Simulation summary

According to HSE06, the (101) facet of In₂GeSe (space group No. 122) (a half layer of In termination above Se, from the bulk band edges) has an ionization potential (IP) of 5.08 eV.
At the r2SCAN level, the (001) surface of Tb3Pd7P4 (space group C2/m) (ending in half a plane of Pd over Pd and Tb) shows an E_surf of 1.31 J/m2.
According to r²SCAN with HSE06 band edges, N at the O position in thoreaulite (SnTa₂O₆) (8f position, fractional coordinates 0.22, 0.06, 0.35, synthesis conditions most favouring the defect) (remark: further charges may be stable) has a formation energy (E_F = E_g/2) of 1.42 eV.
At the r²SCAN with HSE06 band edges level, Mg at the Na position in sodium thioarsenite (Na₃AsS₃) (space group No. 198) (4a position with (x, y, z) = (0.82, 0.82, 0.82)) (remark: further charges may be stable) shows a ZPL energy for hole capture by the -1 charge state of 2.21 eV, a relaxation energy for hole capture in charge state -1 of 0.69 eV, an average phonon energy ⟨ħω⟩ for hole trapping at a defect of charge -1 of 25 meV, a lower limit of the Huang-Rhys parameter for hole capture at q = -1 of 27.8, a classical activation barrier to radiationless hole capture at a centre of charge -1 of 0.83 eV and a photoluminescence peak energy for radiative recombination of a valence-band hole with the defect in charge state -1 of 1.52 eV.
According to r2SCAN, a random solid solution of LaₓY₁₋ₓIr₃B₂ (x = 0.267) (space group No. 191) has a volume of 13.5 Å3/atom.
At the r²SCAN with HSE06 band edges level, N on Ga's site in InGaN2 (space group I-42d) (in equilibrium with the phases into which the crystal would decompose) shows a formation energy (E_F = E_g/2) of 5.80 eV.
At the r²SCAN with HSE06 band edges level, the O self-interstitial in In₃PO₄ (space group No. 173) (in the growth limit that most favours this defect) (remark: further charges may be stable) shows a formation energy (E_F = E_g/2) of 1.55 eV.
According to r²SCAN with HSE06 band edges, a Pr vacancy defect in aragonite-type praseodymium borate (in the growth limit that most favours this defect) (remark: further charges may be stable) has a formation energy (E_F = E_g/2) of 1.38 eV.
At the r2SCAN level, the (110) surface of La4Ni3O10 (space group Cmce) (ending in half a plane of O over La, O, O, O, La, Ni, 2 O, LaO, Ni, LaO and 2 O) shows a work function of 4.18 eV.
At the r2SCAN level, the (211) facet of A15 Nb₃Bi (Nb termination above NbBi) shows an isotropic part of the surface stress tensor (positive for tension) of 1.7 N/m.
According to r2SCAN, a dilute Si impurity in AlB2-type zirconium diboride (space group No. 191) (remark: it replaces B; with a chemical potential of -1.59 eV for the replaced atom) has an E_sol relative to the pure solute element of 0.60 eV.
At the r2SCAN level, a random alloy of HfSiGe (space group Cmcm) shows a ΔE_mix of 12.8 meV/atom, an alloy interaction parameter of 0.077 eV per shared site, a ρ_calc of 9.09 g/cc and a (V − V_Vegard)/V_Vegard of 0.1 %.
At the r2SCAN level, the (110) facet of wolframite-type magnesium tungstate (O termination above O, from the bulk band edges) shows an electron affinity (EA) of 4.99 eV.
At the DD-RSH-CAM level, Si on Mg's site in orthorhombic MgSiN2 (space group Pna21) shows an E(0/2+) - E_VBM of 4.45 eV, an E_CBM - E(0/2+) of 2.00 eV, an acceptor ionization energy (-/0) of 5.39 eV, an E_CBM - E(-/0) of 1.06 eV, an E(2-/-) - E_VBM of 5.64 eV and an E_CBM - E(2-/-) of 0.81 eV.
According to r²SCAN with HSE06 band edges, N on O's site in Sr3SbBO3 (space group P63/mmc) (remark: further charges may be stable) has an emission FWHM at 300 K for electron capture in charge state 0 of 0.55 eV.
At the r²SCAN+rVV10 with HSE06 band edges level, Al on Be's site in Ag2BeSnSe4 (space group I-4) (in the growth that favours it most) shows a formation energy (E_F = E_g/2) of 0.27 eV.
According to HSE06, the (110) surface of Zn3N2 (space group Ia-3) (ending in Zn2N over Zn2N2, from the bulk band edges) has an electron affinity (EA) of 3.48 eV.
According to r2SCAN, paired Ge-on-Zn and Zn-on-Ge antisites in lithium niobate-type zinc metagermanate (charge: 0) has a formation energy of a close antisite pair of 0.33 eV.
According to r2SCAN, the (001) surface of YPdSi2 (space group Pnma) (ending in Si over Y) has an outward relaxation of surface Si atoms relative to the slab center of 0.07 Å.
At the r²SCAN+U+rVV10 level, Fe2SnBr6Cl2 (space group P-3) shows an E_exf of 10.2 meV/Å^2, an E_exf per atom of 37 meV/atom and an E_exf (lower-energy stacking) of 10.6 meV/Å^2.
At the r2SCAN level, the (112̄0) facet of Co₄GaGe₃ (space group No. 146) (Ge termination above CoGa and, on the other side, Ge termination above CoGe) shows a mean surface energy γ of 1.40 J/m2 and a mean surface stress (f_xx + f_yy)/2 (tension positive) of 3.6 N/m.
At the r2SCAN level, a dilute Rh solute in CoB (space group Pnma) (remark: it replaces Co) shows a solution energy referenced to the solute chemical potential at saturation of 0.62 eV and a volume change of 4.8 Å³ per solute atom.
According to r²SCAN with HSE06 band edges, interstitial H in Hf3GeO8 (space group I-42m) (remark: further charges may be stable) has an E(-/+) - E_VBM of 4.19 eV and an E_CBM - E(-/+) of 2.19 eV.
According to r²SCAN+rVV10 with HSE06 band edges, a Cd-on-Ag antisite in AgCd₂GaSe₄ (space group No. 121) (in the growth limit that most favours this defect) (remark: further charges may be stable) has an energy of formation for net charge +1 with the electron chemical potential at the VBM of -0.67 eV and an energy of formation for net charge 0 with the electron chemical potential at the VBM of 0.76 eV.
At the HSE06 level, a pair made of a Si vacancy defect and Hf at the Si position in β-silicon nitride (remark: the host may rearrange around Hf_Si–v_Si(-2); Hf_Si–v_Si can rearrange into a lower defect) shows a metastable E(3-/2-) - E_VBM of 3.05 eV and a metastable E_CBM - E(3-/2-) of 2.72 eV.
According to r²SCAN with HSE06 band edges, the S self-interstitial in sinnerite (Cu₆As₄S₉) (in the growth limit that most favours this defect) (remark: further charges may be stable) has a formation energy (E_F = E_g/2) of 1.72 eV.
According to HSE06, the (0001) facet of Bi₂GeTe₄ (space group No. 166) (Te termination above Bi, from the bulk band edges) has an ionization potential (IP) of 5.18 eV.
According to r²SCAN with HSE06 band edges, a Ge vacancy defect in Ga₂GeO₅ (space group No. 63) has a number of unpaired electrons per defect of charge +1 of 1, a number of unpaired electrons per defect of charge 0 of 2, a number of unpaired electrons per defect of charge -1 of 1, a number of unpaired electrons per defect of charge -2 of 0.00, a number of unpaired electrons per defect of charge -3 of 1 and a number of unpaired electrons per defect of charge -4 of 0.00.
At the r2SCAN level, a titanium–oxygen divacancy in anatase titanium dioxide (remark: the host may rearrange around v_O–v_Ti(0)) shows a metastable acceptor ionization energy (-/0) of 1.40 eV.
At the r2SCAN level, the (100) facet of Sc₃Rh₅B₂ (space group No. 127) (ScRh termination above Rh and, on the other side, Rh termination above B) shows a mean surface energy γ of 2.30 J/m2 and a mean surface stress (f_xx + f_yy)/2 (tension positive) of 1.8 N/m.
At the r2SCAN level, the (001) facet of Rh₆Zn₅Si (space group No. 71) (Zn termination above Rh₂Zn) shows an outward relaxation of surface Zn atoms relative to the slab center of 0.08 Å.
According to r2SCAN, the (110) facet of HgZn₃S₄ (space group No. 31) (S termination above Zn and S) has an isotropic part of the surface stress tensor (positive for tension) of 0.1 N/m.